Computed values

tetragonal Ge₂Li₃Ni₃ in P4̄m2, no. 115 by r2SCAN meta-GGA -> crystal density 6.15 g/cm^3, formation energy with respect to competing phases 27 meV atom⁻¹, cohesive energy Ec 3.63 eV atom⁻¹, density of states at the Fermi energy 0.50 per eV per atom
K2SrP4O12 in I-4 by DD-r2SCANH with spin-orbit coupling -> calculated bandgap 10.38 eV
orthorhombic Ag₂CsPS₄ in I222, no. 23 by r2SCAN+rVV10 -> crystal density 4.19 g/cm^3, formation energy with respect to competing phases 13 meV atom⁻¹, cohesive energy Ec 3.45 eV atom⁻¹
monoclinic C₅HfTa₃V in Cm, no. 8, no spin by r2SCAN meta-GGA -> average volume per atom 11.0 Å^3/atom